Calculated properties

Task: estimate the r²SCAN result for oxygen vacancy in amorphous In–Ga–O (In:Ga = 1:2) (180-atom cell, configuration 4) (remark: a learned potential made the glass; not checked against measurements; corrected for the glass's own relaxation).
Answer: long-range migration barrier from the deepest site (charge +2) 1.17 eV

Q: What does HSE give for interstitial H in amorphous InGaZnO4 (cooled at 270 K/ps) (168-atom sample no. 5) (remark: a learned potential made the glass; the activation energy is too high, to judge by measurements; the highest saddle's energy is only estimated)?
A: The long-range migration barrier from the deepest site (charge +1) is 1.13 eV.

Task: estimate the HISS result for interstitial H in non-crystalline In-Zn oxide of metal ratio In:Zn = 1:2 (156-atom cell, configuration 7) (remark: a learned potential made the glass; the activation energy is too high, to judge by measurements; a lower path may be missing).
Answer: long-range migration barrier from the deepest site (charge +1) 1.36 eV

Task: estimate the HSE result for H interstitial in 2:1:1 (In:Ga:Zn) amorphous In-Ga-Zn oxide (171-atom cell, configuration 2) (remark: a learned potential made the glass; the activation energy is too high, to judge by measurements).
Answer: long-range migration barrier from the deepest site (charge +1) 1.22 eV

Q: What does HSE give for O vacancy in a-In2O3 (180-atom cell, configuration 6) (remark: a learned potential made the glass; not checked against measurements; the highest saddle's energy is only estimated; corrected for the glass's own relaxation)?
A: The long-range migration barrier from the deepest site (charge +2) is 1.14 eV.

Q: What does HSE give for oxygen vacancy in amorphous indium–gallium–zinc oxide (In:Ga:Zn atomic ratio 1:4:1) (174-atom cell, configuration 3) (remark: a learned potential made the glass; not checked against measurements)?
A: The long-range migration barrier from the deepest site (charge +2) is 1.45 eV.

Task: estimate the HSE06 (relaxed in HSE06) result for interstitial H in amorphous In-Zn oxide (In:Zn = 5:1) (174-atom sample no. 4) (remark: a learned potential made the glass; the activation energy is too high, to judge by measurements).
Answer: long-range migration barrier from the deepest site (charge +1) 1.51 eV

Task: estimate the r²SCAN result for H interstitial in 1:3:2 (In:Ga:Zn) amorphous In-Ga-Zn oxide (168-atom cell, configuration 3) (remark: a learned potential made the glass; the activation energy is too high, to judge by measurements).
Answer: long-range migration barrier from the deepest site (charge +1) 1.78 eV

Task: estimate the DD-PBE0 result for interstitial H in non-crystalline Ga-Zn oxide of metal ratio Ga:Zn = 1:2 (156-atom cell, configuration 1) (remark: a learned potential made the glass; the activation energy is too high, to judge by measurements).
Answer: long-range migration barrier from the deepest site (charge +1) 1.27 eV

Q: What does HSE06 (relaxed in HSE06) give for oxygen vacancy in amorphous indium–gallium–zinc oxide (In:Ga:Zn atomic ratio 5:1:3) (168-atom cell, configuration 1) (remark: a learned potential made the glass; not checked against measurements; a lower path may be missing)?
A: The long-range migration barrier from the deepest site (charge +2) is 1.23 eV.

Task: estimate the r²SCAN result for oxygen vacancy in amorphous indium–gallium–zinc oxide (In:Ga:Zn atomic ratio 1:3:6) (154-atom cell, configuration 1) (remark: a learned potential made the glass; not checked against measurements).
Answer: long-range migration barrier from the deepest site (charge +2) 1.58 eV

Task: estimate the r²SCAN result for oxygen vacancy in amorphous indium–gallium–zinc oxide (In:Ga:Zn atomic ratio 3:1:1) (168-atom cell, configuration 5) (remark: a learned potential made the glass; not checked against measurements; corrected for the glass's own relaxation).
Answer: long-range migration barrier from the deepest site (charge +2) 0.87 eV